1. amorphous InGaZnO4, Ga atom (bonded to 4 O at 1.80 to 1.88 Å) (the highest in coupling of 3 such), defect-free, quenched sample 3: HSE06 on r2SCAN geometries (remark: such values missed their lab check; a learned potential made the glass) nuclear quadrupole coupling constant C_Q of ⁷¹Ga 21.7 MHz
2. isolated neutral N–Ir diatomic system, lowest electronic state found, relative to the separate atoms: scalar-relativistic MP2 (remark: not checked against measurements) pair interaction energy at an interatomic distance of 0.6 Å 443.7 eV, pair interaction energy at an interatomic distance of 0.7 Å 243.5 eV
3. the reaction CH3CH* → CH3C* + H* on Si-terminated PtSi(011) (axes b < a < c): optB88-vdW//rev-vdW-DF2 (remark: not checked against measurements; the surface itself rearranges) reaction energy relative to isolated adsorbed species, without coadsorbate interactions 0.28 eV
4. the aqueous conversion of [Cu(CH3S)(H2O)4]⁺ (square pyramidal, doublet, ligand bound by 1 thiol S) to [Cu(CH3S)(H2O)3]⁺ (tetrahedral, doublet, ligand bound by 1 thiol S), balanced by liquid water; ligand, in any protonation state: methanethiolate: ωB97M-V/SMD//B3LYP-D4 with no outer waters (remark: not checked against measurements) standard-state Gibbs free energy change (25 °C) 8.4 kJ/mol
5. gaseous Mo(NtBu)2H, name: bis(tert-butylimido)hydridomolybdenum: r2SCAN-D4//ωB97X-D3(BJ) (remark: not checked against measurements) VIE 6.89 eV, adiabatic ionisation potential (AIP) 6.48 eV
6. single He atom on a pristine freestanding hexagonal SiO2 bilayer: r2SCAN+rVV10 (remark: r2SCAN+rVV10 missed its lab check on the few such cases measured) transition-state energy E_TS for crossing the membrane, relative to the free gas 0.073 eV, physisorption energy E_phys (negative if exothermic) -0.021 eV, potential energy at the intrapore minimum (free-gas limit taken as zero) -0.047 eV, activation barrier E_a for the physisorbed species to penetrate the sheet 0.094 eV, ΔE‡ (in-pore well → highest point of the path through) 0.121 eV
7. bare Mo(110) slab, MoCl5 adsorbed on a full inhibitor layer of acetylacetone (enol) (bound by Hacac → C5H7O2* + ½ H2; 3.3 per nm²), 1.54 nm² cell: transition-state theory on r2SCAN+rVV10 (remark: not checked against measurements; each molecule is taken to wait as the bound ion; the adsorbed precursor is ionized, so this holds only at about one per cell; with estimated vibrations) activation energy for molecular desorption from the Arrhenius equation at 400 °C 1.78 eV, lg(A/s⁻¹) for desorption of the undissociated molecule, T = 400 °C 16.8, log10 of the molecular desorption rate constant in s⁻¹ at 250 °C -0.3, log10 of the molecular desorption rate constant in s⁻¹ at 400 °C 3.5, log10 of the molecular desorption rate constant in s⁻¹ at 550 °C 5.9
8. GaN (wurtzite), Ca content 16.7% and Ge content 16.7% of cation sites, stress-free, one quasi-random Ga32Ca8Ge8N48 cell, lowest unconstrained path found for polarization reversal in 48 formula units: HSE06 on r2SCAN+rVV10 geometries calculated energy band gap (at the transition state) 2.1 eV
9. a-InGaZnO (In:Ga:Zn = 2:2:1), 13 non-hydroxyl O atoms (those within 4 Å of the defect) at interstitial H (charge +1; as a hydroxyl; nearest metals Zn at 2.5 Å, Zn at 2.6 Å, Ga at 2.7 Å, In at 2.7 Å and In at 2.9 Å): DFT-r2SCAN (remark: not checked against measurements; a learned potential made the glass; without the cell's charged background, about 0.2 eV higher per unit of positive charge) mean initial-state O 1s core-level shift (CLS) in binding energy vs. the same atoms without the defect 0.13 eV
10. alpha-quartz SiO2, (N_O + Ge_Si) complex, charge -1, atom: N with 1 Si at 1.63 Å and 1 Ge at 1.72 Å, part of the defect: r2SCAN ΔSCF (remark: such values missed their lab check) N 1s XPS chemical shift vs. N on the O site (q = -1) 0.55 eV, initial-state component of the N 1s XPS chemical shift, referenced to nitrogen substituting for oxygen in the -1 charge state 0.83 eV, final-state relaxation contribution to the N 1s BE shift (reference: N on the O sublattice at charge -1) -0.28 eV
11. a vacancy of Al paired with O in place of N at the 180° domain wall on (10-10) in wurtzite AlN, the zigzag inversion boundary IDB*, charge -2, defect at (0.333, 0.667, 0) and (0.333, 0.667, -0.5) of the non-polar parent's cell, one defect per 93 Å² of wall, wall moving held flat: r2SCAN on r2SCAN+rVV10 geometries (remark: not checked against measurements) ΔE‡ for motion of the undefected domain wall, same area of wall 3.110 eV
12. beta-Si3N4 (space group #176), (C_N + B_Si) complex, charge +1, spin 1/2, on the N site with 3 Si at a mean 1.73 Å, about C1 symmetry, nucleus: Si with 3 N at 1.71 to 1.73 Å and 1 C at 1.88 Å, 1.88 Å from the atom with the most spin: PBEsol on HSE06 geometries net unpaired spin inside the atomic Voronoi polyhedron 0.007 electrons
13. a-InGaZnO (In:Ga:Zn = 5:1:6), O atom (bonded to 2 In and 1 Zn; 3.11 Å from the defect) at an O vacancy holding one H (charge -1; as H on metal; the missing O was bonded to 1 In, 1 Ga and 2 Zn; nearest metals Zn at 2.0 Å, In at 2.1 Å, Zn at 2.3 Å, Ga at 2.4 Å and Zn at 2.9 Å): DFT-r2SCAN (remark: such values missed their lab check; a learned potential made the glass; it may ionize in a larger cell; metals trap two of the electrons, and in HSE06 such forms are almost never as stable as charge +1) ¹⁷O quadrupole coupling constant (C_Q) 4.09 MHz, η_Q 0.30
14. Ta2N (space group #162), H diffusing interstitially: DFT-r2SCAN (remark: not checked against measurements; reaching this path from the most stable site may cost more) activation barrier for 3D migration neglecting zero-point vibrational energy 0.84 eV, zero-point-corrected energy barrier to three-dimensional migration 0.94 eV
15. step in which adsorbed CH3C(C)CHC and adsorbed O react to give adsorbed CH2C(C)CHC and adsorbed OH on Ru(0001): r2SCAN+rVV10//rev-vdW-DF2 (remark: not checked against measurements) reaction energy relative to isolated adsorbed species, without coadsorbate interactions 0.60 eV
16. 4H-SiC (space group #186), Co_i center, net spin 2 μB at charge +1 and 1 μB at charge 0, in a metastable form at charge +1: DFT-r2SCAN (remark: one charge is never the lowest (negative U); such values missed their lab check) reorganisation energy λ for q = +1, starting at the q = 0 equilibrium geometry 0.41 eV, S_HR in charge state +1, from the geometry of charge state 0 12, ħΩ (charge +1, +1/0 configuration coordinate) 30 meV, reorganisation energy λ for q = 0, starting at the q = +1 equilibrium geometry 0.43 eV, S_HR in charge state 0, from the geometry of charge state +1 12, ħΩ (charge 0, +1/0 configuration coordinate) 31 meV
17. splitting of chemisorbed N(CH3)3 into adsorbed CH3N(CH2)CH3 and a hydrogen adatom on Al-terminated RuAl(100): optB88-vdW//rev-vdW-DF2 (remark: not checked against measurements) reaction energy relative to isolated adsorbed species, without coadsorbate interactions -0.16 eV
18. an O vacancy near the interface of amorphous HfO2 on amorphous InGaZn4O7, 5.4 Å into the amorphous HfO2 from interface 1, at a site bonded to 3 Hf: DFT-r2SCAN (remark: one site in one model; shallow levels aren't counted; the defect moves or rebonds away from this site; a lower structure may be missing) charge state stable throughout the band gap of amorphous InGaZn4O7 2 e
19. H3PO4-mediated Si–O bond scission in the SiO2 model cluster Si(OSiH3)2Cl-OSiH3 in water, 3 further explicit waters, etchant at 1 mol/L, associative path: ωB97M-V/SMD//B3LYP-D4 (remark: this method missed its lab check) G_rel of the reactant complex (RC) at 25 °C, with the infinitely separated reactants set to zero 35.0 kJ/mol, ΔG of TS1 for Si-O bond formation at 25 °C with respect to the separate reactants 52.4 kJ/mol, free energy ΔG of the reaction intermediate referenced to infinitely separated reactants (adduct, 25 °C) 43.6 kJ/mol, Gibbs free energy of TS2 (Si–O bond cleavage with H transfer) relative to the separated reactants at 25 °C 79.3 kJ/mol, Gibbs free energy change from the separated reactants to the product complex at 25 °C 49.1 kJ/mol
20. the gas-phase reaction [GaH2Me]2 → 2 GaH2Me: ωB97M(2)//PBE0-D3(BJ) (remark: not checked against measurements) ΔH_diss(298 K) 102.0 kJ/mol
21. the reaction Al(N(CH3)2)3* + RhCl(PF3)2* → Al(N(CH3)2)3Cl* + Rh(PF3)2* on Al/Rh-terminated RhAl(110): rev-vdW-DF2 (remark: the saddle is only one stage's, and another may be higher; a much lower path may exist; DFT didn't follow the whole path) TS Rh···Cl distance (bond cleavage) 2.56 angstrom, TS Al···Cl distance (bond formation) 3.87 angstrom, ν‡ (magnitude of the imaginary frequency, fixed slab) 49 cm-1, net Bader charge on the adsorbate in the activated complex -0.65 e, ZPE(TS) − ZPE(reactant state) 0.01 eV
22. gas-phase insertion reaction of SiH2 with Si2H6 giving Si3H8: PBE0-D3(BJ)//ωB97X-D3(BJ) enthalpy change from reactants to products at 298 K -253.0 kJ/mol
23. the reaction MoO2I* → MoOI* + O* on Si-terminated Mo3Si(110): r2SCAN+rVV10//rev-vdW-DF2 (remark: the same calculation in rev-vdW-DF2 missed its lab check) reaction barrier measured from the adsorbed reactant 0.86 eV
24. dimer-reconstructed Si(100)-(2×1) surface with each dimer atom capped by one H, etch step (*Si)2SiCl2 + HCl(g) → (*Si)SiCl3 + *SiH (HCl breaking the Si-Si back bond; once the site has reacted with 1 HCl), 1.18 nm² cell: r2SCAN+rVV10 (remark: not checked against measurements) adsorption energy before reaction (negative if bound) -0.16 eV, energy change of reaction from isolated reactants to product, best site found -0.60 eV